{"compound": "diamond(111), with one H on each top C atom", "system": "ordered monolayer of the alkene C6H12 (C-H* + R-CH=CH2 → C-CH2CH2R*, R = butyl), 5.21 molecules per nm², 2 per cell", "method": "rev-vdW-DF2", "N_gauche in the tails [per cell]": 0, "avg. no. of bonds to substrate [per molecule]": 1, "mean bond length from the molecule's C to the surface's C [Å]": 1.58}
{"compound": "bare tetragonal SrTiO3(001), SrO-ended", "system": "ordered monolayer of the thiol C10H5F17S (R-SH → RS* + H*, R = 1H,1H,2H,2H-perfluorodecyl, H* on a surface anion), 2.2 molecules per nm², 2 per cell", "method": "rev-vdW-DF2", "N_gauche in the tails [per cell]": 1, "avg. no. of bonds to substrate [per molecule]": 3, "mean bond length between adsorbate F and surface Sr [angstrom]": 2.85, "mean bond length between adsorbate S and surface Sr [angstrom]": 3.05}
{"compound": "bare (101̄0)-oriented AlN surface", "system": "ordered monolayer of the phosphonic acid C11H25O4P (R-PO(OH)2 → RPO3H* + H*, R = 11-hydroxyundecyl, H* on a surface anion), molecules packed at 2.59 per nm², 2 to a cell", "method": "rev-vdW-DF2", "remark": "protons moved, so the layer isn't quite the equation's product", "N_gauche in the tails [per cell]": 2, "avg. no. of bonds to substrate [per molecule]": 2, "mean bond length between adsorbate O and surface Al [angstrom]": 1.77}
{"compound": "clean Pt(111) single-crystal surface", "system": "ordered monolayer of the alkyne C6H10 (R-C≡CH → RCC* + ½ H2, R = butyl), molecules packed at 3.75 per nm², 1 to a cell", "method": "rev-vdW-DF2", "N_gauche in the tails [per cell]": 0, "avg. no. of bonds to substrate [per molecule]": 4, "mean bond length between adsorbate C and surface Pt [angstrom]": 2.08}
{"compound": "bare (110)-oriented RuAl surface", "system": "ordered monolayer of the alcohol C18H38O (R-OH → RO* + ½ H2, R = octadecyl), molecules packed at 5.32 per nm², 2 to a cell", "method": "rev-vdW-DF2", "remark": "r2SCAN+rVV10's magnetism here may be an artefact", "N_gauche in the tails [per cell]": 0, "avg. no. of bonds to substrate [per molecule]": 3, "mean bond length between adsorbate O and surface Al [angstrom]": 1.97, "mean bond length between adsorbate O and surface Ru [angstrom]": 2.43}
{"compound": "bare (110)-oriented NiAl surface", "system": "ordered monolayer of the carboxylic acid C7H5F9O2 (R-COOH → RCOO* + ½ H2, R = 1H,1H,2H,2H-perfluorohexyl), molecules packed at 3.46 per nm², 2 to a cell", "method": "rev-vdW-DF2", "N_gauche in the tails [per cell]": 0, "avg. no. of bonds to substrate [per molecule]": 2, "mean bond length between adsorbate O and surface Al [angstrom]": 1.90}
{"compound": "bare (100)-oriented TiN surface", "system": "ordered monolayer of the carboxylic acid C12H25NO2 (R-COOH → RCOO* + ½ H2, R = 11-aminoundecyl), molecules packed at 4.48 per nm², 2 to a cell", "method": "rev-vdW-DF2", "N_gauche in the tails [per cell]": 0, "avg. no. of bonds to substrate [per molecule]": 2, "mean bond length between adsorbate O and surface Ti [angstrom]": 2.08}